First-principles data

Cu₂S₄SiZn (space group No. 31), Bi replacing Si, 1 in 4 | hybrid DFT (HSE06) | calculated largest gap near E_F 1.729 eV | calculated E_LUMO − E_HOMO 0.635 eV | net spin magnetisation per cell 1 μ_B | max. atomic spin moment m_s 0.149 μ_B [experiment: undoped Cu2S4SiZn (orthorhombic, wurtzite-derived, Pmn21): band gap 3.25 eV]
In₂N₂Sr (space group No. 194) | DFT (r2SCAN) | calculated direct gap E_g,dir 0.621 eV
Ga₂STe (space group No. 186), 2D sheet, 2 layers | DFT-LDA (remark: doubtful) | conduction band minimum below the vacuum level 4.08 eV
Ge₁₂Si₃Sn (space group No. 6), Al replacing Ge (site 9 of 12), 1 in 24 | hybrid DFT (HSE06) (remark: doubtful: the cell isn't fully relaxed) | calculated largest gap near E_F 0.499 eV | calculated E_LUMO − E_HOMO 0.000 eV